{"formula": "MoNi₅", "sg": "Cmmm, orthorhombic", "case": "(100) facet, 5.3 Å film", "xc": "HSE06", "remark": "doubtful: it includes the strain energy of another functional's geometry", "surface energy [J/m²]": 2.62}
{"formula": "La2I5", "sg": "P21/m", "case": "(110) surface, 7.7 Å film", "xc": "PBEsol", "surface energy [J/m²]": 0.19}
{"formula": "Sc₆MnGa₅", "sg": "Immm, orthorhombic", "case": "(001) facet, 6.9 Å film", "xc": "HISS", "remark": "doubtful: it includes the strain energy of another functional's geometry", "surface energy [J/m²]": 1.36}
{"formula": "La5In3", "sg": "I4/mcm", "case": "(101) surface, 5.5 Å film", "xc": "PBEsol", "surface energy [J/m²]": 0.86}
{"formula": "Ti₂W₂C₃", "sg": "C2/m, monoclinic", "case": "(001) facet, 15.4 Å film", "xc": "PBEsol", "surface energy [J/m²]": 3.00}
{"formula": "K₂NbCl₆", "sg": "P3̄m1, trigonal", "case": "(101̄0) facet, 11.9 Å film", "xc": "HISS+SOC", "remark": "doubtful: it includes the strain energy of another functional's geometry", "surface energy [J/m²]": 0.09}
{"formula": "Co2PdAl3", "sg": "P4/mmm", "case": "(110) surface, 5.9 Å film", "xc": "SevenNet-l3i5 (machine-learned potential)", "surface energy [J/m²]": 1.59}
{"formula": "V₂Mo", "sg": "I4/mmm, tetragonal", "case": "(110) facet, 8.5 Å film", "xc": "r2SCAN+SOC", "surface energy [J/m²]": 2.70}
{"formula": "MgRhZn", "sg": "I4/mmm, tetragonal", "case": "(001) facet, 20.4 Å film", "xc": "LDA", "remark": "doubtful: it includes the strain energy of another functional's geometry", "surface energy [J/m²]": 1.04}
{"formula": "BaRh₂Zn", "sg": "R3m, rhombohedral", "case": "(112̄0) facet, 10.9 Å film", "xc": "r2SCAN+SOC", "surface energy [J/m²]": 1.19}
{"formula": "CuIn₂Sn₂", "sg": "C2/c, monoclinic", "case": "(010) facet, 11.5 Å film", "xc": "PET-OMAD-S (machine-learned potential)", "surface energy [J/m²]": 0.42}
{"formula": "InGaAsSb", "sg": "P4mm, tetragonal", "case": "(110) facet, 8.1 Å film", "xc": "r2SCAN+SOC", "surface energy [J/m²]": 0.26}
{"formula": "V₇Ru", "sg": "I4/mmm, tetragonal", "case": "(100) facet, 10.5 Å film", "xc": "vdW-DF2", "remark": "doubtful: it includes the strain energy of another functional's geometry", "surface energy [J/m²]": 2.19}
{"formula": "KAsF₆", "sg": "R3̄m, rhombohedral", "case": "(112̄0) facet, 15.0 Å film", "xc": "rVV10", "remark": "doubtful: it includes the strain energy of another functional's geometry", "surface energy [J/m²]": 0.18}
{"formula": "Ca₂AsH", "sg": "P4/nmm, tetragonal", "case": "(001) facet, 8.1 Å film", "xc": "HSE06", "surface energy [J/m²]": 0.59}
{"formula": "Hg₂Zn₃Se₃Te₂", "sg": "R3m, rhombohedral", "case": "(112̄0) facet, 6.3 Å film", "xc": "r2SCAN+rVV10", "remark": "doubtful: it includes the strain energy of another functional's geometry", "surface energy [J/m²]": 0.35}
{"formula": "NaSr₃Sb₂H", "sg": "Immm, orthorhombic", "case": "(100) facet, 9.4 Å film", "xc": "r2SCAN", "surface energy [J/m²]": 0.84}
{"formula": "MgIn₂", "sg": "Cm, monoclinic", "case": "(010) facet, 8.4 Å film", "xc": "HSEsol", "remark": "doubtful: it includes the strain energy of another functional's geometry", "surface energy [J/m²]": 0.59}
{"formula": "SnAu", "sg": "Pm3̄m, cubic", "case": "(110) facet, 14.8 Å film", "xc": "HSE06", "remark": "doubtful: it includes the strain energy of another functional's geometry", "surface energy [J/m²]": 0.36}
{"formula": "Co4NiAl5", "sg": "P4/mmm", "case": "(110) surface, 8.0 Å film", "xc": "r2SCAN", "surface energy [J/m²]": 2.27}
{"formula": "GaAlNSb", "sg": "Cc, monoclinic", "case": "(010) facet, 7.5 Å film", "xc": "PBEsol", "surface energy [J/m²]": 0.70}
{"formula": "La₅P₄Sb", "sg": "C2/m, monoclinic", "case": "(100) facet, 6.2 Å film", "xc": "HSE06", "remark": "doubtful: it includes the strain energy of another functional's geometry", "surface energy [J/m²]": 1.49}
{"formula": "Sc₄IrCo₂", "sg": "R3̄m, rhombohedral", "case": "(101̄1) facet, 11.2 Å film", "xc": "PET-OMat-S (machine-learned potential)", "surface energy [J/m²]": 1.37}
{"formula": "Cd2ZnSe3", "sg": "Cmc21", "case": "(110) surface, 12.3 Å film", "xc": "PBEsol", "surface energy [J/m²]": 0.31}